Calculated properties

## otherwise H-covered Si(001)-(2×1) with SB steps (rebonded), reaction Si2H5* + H* → SiH2* + SiH4(g) (elimination from an adsorbed fragment; the group's SiH3 leaves with the other site's H) at two neighbouring rebonded atoms at a step's foot (Si-Si2H5 and Si-H), 4.73 nm² cell
transition-state theory on HSE06-D3(BJ)//r2SCAN+rVV10 with a ωB97M-V cluster correction results
remark: not checked against measurements
log10(k/s⁻¹) at 400 °C: -9.1
log10(k/s⁻¹) at 600 °C: -4.3
log10(k/s⁻¹) at 800 °C: -1.3
log10(k/s⁻¹) at 1000 °C: 0.7